First-principles data

Calculations on SnGe<sub>2</sub>N<sub>4</sub> (space group #74) (-2% (001) biaxial strain) with PBE (remark: doubtful) yield a hole effective mass (harmonic mean over directions) of 1.143 m_e. Calculations on Y<sub>2</sub>InGaO<sub>6</sub> (space group #187) (+2% [1-100] uniaxial strain, lateral dimensions fixed) with WC yield a hole effective mass (harmonic mean over directions) of 1.143 m_e. Calculations on MgTiSe3 (space group P4mm) with r2SCAN+D3(BJ) (remark: doubtful) yield a hole effective mass (harmonic mean over directions) of 0.730 m_e. Calculations on PbSrHfTiO<sub>6</sub> (space group #25) with PW91 yield a hole effective mass (harmonic mean over directions) of 0.561 m_e. With PBEsol, we obtain for YScGaN<sub>3</sub> (space group #156) a hole effective mass (harmonic mean over directions) of 0.627 m_e, a G<sub>H</sub> of 84.44 GPa, an E<sub>VRH</sub> of 221.4 GPa, an elastic stiffness c11 of 352.3 GPa and an elastic stiffness c12 of 137.8 GPa. Calculations on calcite calcium carbonate (+2.25% [1-100]/[0001] shear strain) with r²SCAN (remark: doubtful) yield a hole effective mass (harmonic mean over directions) of 2.626 m_e. Calculations on ilmenite-type zinc metagermanate with PBEsol yield a hole effective mass (harmonic mean over directions) of 2.022 m_e. Calculations on Y2Mn2O7 (space group Fd-3m) with PBEsol yield a hole effective mass (harmonic mean over directions) of 1.991 m_e, a G<sub>H</sub> of 114.5 GPa, an E<sub>VRH</sub> of 290.8 GPa, an elastic stiffness c11 of 355.9 GPa, an elastic stiffness c12 of 137.5 GPa and an elastic stiffness c44 of 118.2 GPa. Calculations on GeSi<sub>4</sub>C<sub>5</sub> (space group #8) (pressurized to 8 GPa) with PBE yield a hole effective mass (harmonic mean over directions) of 0.477 m_e. With r2SCAN+rVV10, we obtain for AlB3N4 (space group C2/m) (+1% biaxial strain in the (001) plane) a hole effective mass (harmonic mean over directions) of 1.288 m_e, an elastic strain energy of 3.647 meV atom⁻¹ and a mean in-plane stress (negative in compression) of 6.466 GPa. Calculations on Si<sub>2</sub>O<sub>3</sub>H<sub>2</sub> (space group #148) with rev-vdW-DF2 (remark: doubtful) yield a hole effective mass (harmonic mean over directions) of 6.651 m_e. With PBE+D3(BJ), we obtain for In<sub>4</sub>Se<sub>3</sub>S (space group #156) (+0.75% (0001) biaxial strain) a hole effective mass (harmonic mean over directions) of 0.126 m_e, an elastic strain energy of 0.526 meV atom⁻¹ and a mean in-plane stress (negative in compression) of 0.579 GPa.